Computed values

Crystal; Case; Method; Remark; Relative energy of the parent bulk polymorph, referenced to bulk monoclinic P21/c [meV per cation]
free-standing (001) slab of polar orthorhombic (Pca21) HfO2 with 6 cation layers; polar axis c, with 2 HF taken up on each face per 26 Å² cell, faces named by its polarization as cut; PBEsol on r2SCAN+rVV10 geometries; not checked against measurements; 60.0